Zr3Ti5Si4 (Pm) / BLYP (remark: doubtful: it includes the strain energy of another functional's geometry) / enthalpy of mixing ΔH_mix from the I4/mcm end members Zr2Si and Ti2Si 38.40 meV per atom